Simulation summary

Crystal, Space group, System, Theory, Result
AsB₅N₄, Imm2, -, PET-MAD-S 1.6 (machine-learned potential), GH 267.9 GPa; isotropic Young's modulus in the Voigt–Reuss–Hill (VRH) scheme 615.0 GPa; Poisson's ratio (Hill) 0.148; empirically estimated Vickers hardness 40.45 GPa; polycrystalline longitudinal sound velocity 12.27 km/s; vt (polycrystal) 7.890 km/s
Nb₃Pt₅, P4/mmm, -, PET-OMat-S (machine-learned potential), GH 94.48 GPa; isotropic Young's modulus in the Voigt–Reuss–Hill (VRH) scheme 247.3 GPa; elastic stiffness coefficient c11 385.4 GPa; elastic stiffness coefficient c12 86.87 GPa; elastic stiffness coefficient c13 161.5 GPa; elastic stiffness coefficient c33 353.9 GPa
ClLiO₂, P4₂/ncm, -, SevenNet-l3i5+D3(BJ) (machine-learned potential), GH 10.68 GPa; isotropic Young's modulus in the Voigt–Reuss–Hill (VRH) scheme 26.44 GPa; elastic stiffness coefficient c11 26.20 GPa; elastic stiffness coefficient c12 10.39 GPa; elastic stiffness coefficient c13 12.88 GPa; elastic stiffness coefficient c33 27.34 GPa
Ni₂ScZn, P4/mmm, cell parameters taken from TiNi₂Zn, PET-OMat-S (machine-learned potential), GH 52.36 GPa; isotropic Young's modulus in the Voigt–Reuss–Hill (VRH) scheme 142.8 GPa; elastic stiffness coefficient c11 196.7 GPa; elastic stiffness coefficient c12 169.3 GPa; elastic stiffness coefficient c13 152.2 GPa; elastic stiffness coefficient c33 232.8 GPa
Cd₃Te₈Zn₅, R3m, -, bond-order (force field), GH 17.25 GPa; isotropic Young's modulus in the Voigt–Reuss–Hill (VRH) scheme 45.80 GPa; elastic stiffness coefficient c11 63.08 GPa; elastic stiffness coefficient c12 32.25 GPa; elastic stiffness coefficient c13 31.95 GPa; elastic stiffness coefficient c33 82.42 GPa
CoNi₄Pt₃, C2/m, -, EAM (force field), GH 59.09 GPa; isotropic Young's modulus in the Voigt–Reuss–Hill (VRH) scheme 161.4 GPa; Poisson's ratio (Hill) 0.366; polycrystalline longitudinal sound velocity 4.314 km/s; vt (polycrystal) 1.985 km/s; Debye characteristic temperature from elastic data 289.5 K
Pb₅Pt₂, R-3m, -, MACE-MPA-0 (machine-learned potential), GH 12.91 GPa; isotropic Young's modulus in the Voigt–Reuss–Hill (VRH) scheme 35.68 GPa; elastic stiffness coefficient c11 69.94 GPa; elastic stiffness coefficient c12 37.85 GPa; elastic stiffness coefficient c13 45.91 GPa; elastic stiffness coefficient c33 54.56 GPa
PdRu₈, I4/mmm, -, GFN1-xTB (tight binding), GH 83.89 GPa; isotropic Young's modulus in the Voigt–Reuss–Hill (VRH) scheme 216.6 GPa; elastic stiffness coefficient c11 224.4 GPa; elastic stiffness coefficient c12 161.3 GPa; elastic stiffness coefficient c13 123.0 GPa; elastic stiffness coefficient c33 292.1 GPa
Au₄PtY, F-43m, -, SevenNet-l3i5 (machine-learned potential), GH 26.20 GPa; isotropic Young's modulus in the Voigt–Reuss–Hill (VRH) scheme 73.89 GPa; elastic stiffness coefficient c11 170.5 GPa; elastic stiffness coefficient c12 120.4 GPa; elastic stiffness coefficient c44 27.01 GPa; Poisson's ratio (Hill) 0.410
Ru₃Ti₂Y, P4/mmm, -, MACE-MPA-0 (machine-learned potential), GH 67.48 GPa; isotropic Young's modulus in the Voigt–Reuss–Hill (VRH) scheme 178.1 GPa; elastic stiffness coefficient c11 338.9 GPa; elastic stiffness coefficient c12 67.08 GPa; elastic stiffness coefficient c13 96.37 GPa; elastic stiffness coefficient c33 281.6 GPa
AgCd₂GaTe₄, I-42m, -, MACE-MPA-0 (machine-learned potential), GH 12.84 GPa; isotropic Young's modulus in the Voigt–Reuss–Hill (VRH) scheme 34.24 GPa; elastic stiffness coefficient c11 45.39 GPa; elastic stiffness coefficient c12 28.72 GPa; elastic stiffness coefficient c13 29.61 GPa; elastic stiffness coefficient c33 42.10 GPa
C₆Ge₃Sn, I-4m2, -, PET-OMAD-S (machine-learned potential), GH 110.8 GPa; isotropic Young's modulus in the Voigt–Reuss–Hill (VRH) scheme 274.7 GPa; elastic stiffness coefficient c11 343.4 GPa; elastic stiffness coefficient c12 27.94 GPa; elastic stiffness coefficient c13 130.3 GPa; elastic stiffness coefficient c33 340.0 GPa
Hg3MgSTe3, R3m, -, MACE-MPA-0 (machine-learned potential), GH 13.01 GPa; isotropic Young's modulus in the Voigt–Reuss–Hill (VRH) scheme 34.83 GPa; elastic stiffness coefficient c11 58.97 GPa; elastic stiffness coefficient c12 28.91 GPa; elastic stiffness coefficient c13 21.57 GPa; elastic stiffness coefficient c33 61.13 GPa
MgSe₃TeZn₃, Imm2, -, PET-OMAD-S (machine-learned potential), GH 21.99 GPa; isotropic Young's modulus in the Voigt–Reuss–Hill (VRH) scheme 58.00 GPa; Poisson's ratio (Hill) 0.319; polycrystalline longitudinal sound velocity 4.103 km/s; vt (polycrystal) 2.117 km/s; Debye characteristic temperature from elastic data 242.2 K
CrNaSe₂, P-3m1, -, PET-OMat-S (machine-learned potential), GH 26.71 GPa; isotropic Young's modulus in the Voigt–Reuss–Hill (VRH) scheme 67.17 GPa; elastic stiffness coefficient c11 92.13 GPa; elastic stiffness coefficient c12 29.60 GPa; elastic stiffness coefficient c13 24.45 GPa; elastic stiffness coefficient c33 76.09 GPa
Cd₂HgTe₃, Imm2, -, Stillinger-Weber (force field), GH 17.96 GPa; isotropic Young's modulus in the Voigt–Reuss–Hill (VRH) scheme 47.23 GPa; Poisson's ratio (Hill) 0.315; polycrystalline longitudinal sound velocity 3.173 km/s; vt (polycrystal) 1.650 km/s; Debye characteristic temperature from elastic data 169.8 K
Mn₄WZr, F-43m, -, SevenNet-l3i5 (machine-learned potential), GH 23.63 GPa; isotropic Young's modulus in the Voigt–Reuss–Hill (VRH) scheme 68.60 GPa; elastic stiffness coefficient c11 277.4 GPa; elastic stiffness coefficient c12 214.6 GPa; elastic stiffness coefficient c44 19.51 GPa; Poisson's ratio (Hill) 0.452
Rb4CdAs2, R-3m, on the lattice of K4CdAs2, PET-OMAD-S+D3(BJ) (machine-learned potential), GH 6.62 GPa; isotropic Young's modulus in the Voigt–Reuss–Hill (VRH) scheme 18.30 GPa; elastic stiffness coefficient c11 37.06 GPa; elastic stiffness coefficient c12 21.12 GPa; elastic stiffness coefficient c13 18.45 GPa; elastic stiffness coefficient c33 44.77 GPa
Al₂BaO₆Zr, P2₁/c, -, rigid-ion Morse (force field), GH 71.35 GPa; isotropic Young's modulus in the Voigt–Reuss–Hill (VRH) scheme 183.8 GPa; Poisson's ratio (Hill) 0.288; polycrystalline longitudinal sound velocity 7.117 km/s; vt (polycrystal) 3.882 km/s; Debye characteristic temperature from elastic data 544.4 K
BaFeCoO6, P312, at 1.5 GPa, CHGNet 0.3.0 (machine-learned potential), GH 19.95 GPa; isotropic Young's modulus in the Voigt–Reuss–Hill (VRH) scheme 55.43 GPa; elastic stiffness coefficient c11 122.4 GPa; elastic stiffness coefficient c12 69.72 GPa; elastic stiffness coefficient c13 68.82 GPa; elastic stiffness coefficient c33 98.25 GPa
Mg5NiIn, P4/mmm, -, MACE-MPA-0 (machine-learned potential), GH 22.53 GPa; isotropic Young's modulus in the Voigt–Reuss–Hill (VRH) scheme 57.53 GPa; elastic stiffness coefficient c11 69.87 GPa; elastic stiffness coefficient c12 31.21 GPa; elastic stiffness coefficient c13 32.49 GPa; elastic stiffness coefficient c33 56.30 GPa
Fe₃PW₂, P6₃/mmc, -, PET-OMat-S (machine-learned potential), GH 107.2 GPa; isotropic Young's modulus in the Voigt–Reuss–Hill (VRH) scheme 280.5 GPa; elastic stiffness coefficient c11 401.3 GPa; elastic stiffness coefficient c12 186.3 GPa; elastic stiffness coefficient c13 163.4 GPa; elastic stiffness coefficient c33 371.7 GPa
Co₂Ni₃Pd₃, Pm, -, PET-OMat-S (machine-learned potential), GH 74.54 GPa; isotropic Young's modulus in the Voigt–Reuss–Hill (VRH) scheme 195.2 GPa; Poisson's ratio (Hill) 0.309; polycrystalline longitudinal sound velocity 5.170 km/s; vt (polycrystal) 2.718 km/s; Debye characteristic temperature from elastic data 388.7 K
GaAl4N2As3, I-4m2, on the lattice of InAl4N2As3, PET-MAD-S 1.6 (machine-learned potential), GH 56.94 GPa; isotropic Young's modulus in the Voigt–Reuss–Hill (VRH) scheme 137.4 GPa; elastic stiffness coefficient c11 155.7 GPa; elastic stiffness coefficient c12 27.21 GPa; elastic stiffness coefficient c13 51.73 GPa; elastic stiffness coefficient c33 130.4 GPa